{"formula": "rhombohedral lithium niobate", "sg": "R3c, no. 161", "case": "Mn_Nb defect", "xc": "HSE", "remark": "a further charge may be stable; this method missed its lab check", "highest stable charge [e]": 2}
{"formula": "Ga7AlAs8", "sg": "F-43m", "case": "Cd on Al's site, an ordered alloy", "xc": "DD-RSH-CAM", "remark": "this method missed its lab check", "highest stable charge [e]": 0.00, "lowest stable charge [e]": -1}
{"formula": "InAl3P4", "sg": "P-43m", "case": "Ti on Al's site, an ordered alloy", "xc": "r2SCAN with HSE06 band edges", "remark": "this method missed its lab check", "highest stable charge [e]": 1, "lowest stable charge [e]": -1}
{"formula": "hafnon (hafnium silicate)", "case": "Mg_Si defect", "xc": "DD-RSH-CAM", "remark": "a further charge may be stable", "highest stable charge [e]": 2, "lowest stable charge [e]": -2}
{"formula": "rhombohedral molybdenum disulfide", "case": "Ba_Mo defect", "xc": "HSE", "remark": "a further charge may be stable", "highest stable charge [e]": 0.00}
{"formula": "antiferroelectric lead zirconate", "case": "Ru_Zr defect", "xc": "r2SCAN with HSE06 band edges", "remark": "a further charge may be stable; the carriers may be the host's own; a charge may not be stable", "highest stable charge [e]": 4}
{"formula": "zinc-blende ZnTe", "case": "Si_Te defect", "xc": "DD-RSH-CAM", "highest stable charge [e]": 1}
{"formula": "cubic AlAs4In3", "sg": "P-43m, no. 215", "case": "Pt_Al defect, ordered alloy", "xc": "HSE", "remark": "a charge may not be stable", "highest stable charge [e]": 2}